DFT results

Formula & Space group & System & Theory & Remark & Calculated bandgap energy [eV] & lab value \\
\hline
Au8Sn3 & C2/m & - & DFT (PBEsol) & - & 0.00 & - \\
NbMo2S3Se3 & P3m1 & uniaxial strain ε = -1% along [1-100] & r2SCAN+rVV10 & - & 0.00 & - \\
Cs2NiIClBr2 & Pm & on the lattice of Cs2PtIClBr2 & r2SCAN+rVV10 & - & 0.87 & - \\
Ba3La6CoCu2 & P-31m & ordered, space group P-31m, 33% unlike pairs & HSEsol & - & 0.00 & - \\
C14H12O8S4 & P-1 & ε_biax = -2% in the (001) plane & HSE06+D3 & - & 1.62 & - \\
ZrRuFeSn & F-43m & - & sX-LDA & - & 1.74 & - \\
Cu4Al3 & Immm & - & HISS & - & 0.00 & Cu4Al3 (monoclinic): band gap 0 eV (metallic, no gap) \\
B1 YN & - & - & GW (G0W0@r2SCAN) & - & 0.80 & band gap 1.5 eV \\
RhNi4 & I4/mmm & - & r2SCAN meta-GGA & - & 0.00 & - \\
PdSnBiSb & Pm & keeping the NiSnBiSb lattice & DFT-LDA & - & 0.00 & - \\
SrNi2Ga2 & I4/mmm & keeping the SrNi2Si2 lattice & r2SCAN+rVV10 & - & 0.00 & - \\
C7H6N4Se & P-1 & - & vdW-DF-C09 & - & 1.83 & - \\
Co2Ni3Al3 & Amm2 & at p = 7.5 GPa & BEEF-vdW & - & 0.00 & - \\
orthorhombic perovskite SrZrO3 & Pnma & uniaxial strain ε = +2.4% along [100] & HSE06 hybrid DFT & - & 5.29 & - \\
V8N & P42/mnm & - & HISS & - & 0.00 & - \\
YNiLi & Pmma & - & DFT (PBEsol) & - & 0.00 & - \\
C2N2Se & Pbca & - & r2SCAN0 & - & 5.65 & - \\
C6H11NO5 & P1 & uniaxial strain ε = +1% along [010] & DD-r2SCANH & - & 9.21 & - \\
YScO4 & Cm & ε_biax = -0.5% in the (001) plane & vdW-DF3-opt1 & - & 3.56 & - \\
MgNb2Pt9 & P4/mmm & - & HSE06 hybrid DFT & - & 0.00 & - \\
Cu6PbWSe8 & F-43m & - & SG4 & - & 0.00 & - \\
NaBe2Zn2P3 & R3m & ordered, space group R3m, 50% unlike pairs & PBE0-1/3 & - & 2.08 & - \\
NiGe & F-43m & - & HSE06 hybrid DFT & - & 0.00 & - \\
SnGe12Si & R3m & at 6 GPa & r2SCAN meta-GGA & doubtful: the gap is so narrow that the bands may be crossed or inverted & 0.04 & - \\
C5H5ClIN & P21/m & -2.25% uniaxial strain along [001] & r2SCANh & - & 3.00 & - \\
C14H14N4O6 & P-1 & uniaxial ε_[100] = +3%, ε⊥ = 0 & rVV10 & - & 1.79 & - \\
NbRu3O8 & C2/m & at p = 5 GPa & MS-PBEl & - & 0.00 & - \\
CO2-III & Cmce & - & DFT-LDA & - & 6.35 & - \\
Fe2In3 & P-3m1 & +2% biaxial strain in the (0001) plane, other dimensions held & HSE06 hybrid DFT & - & 0.00 & - \\
BaCu4P2 & R-3m & -3% biaxial strain in the (0001) plane, other dimensions held & r2SCAN meta-GGA & - & 0.00 & - \\
CoPSe & P21/c & -1.2% biaxial strain in the (100) plane & HSEsol & - & 0.91 & - \\
C10H18Br2N4S2Sn & P-1 & at p = 6 GPa & HSE06+D3(BJ) & - & 4.42 & - \\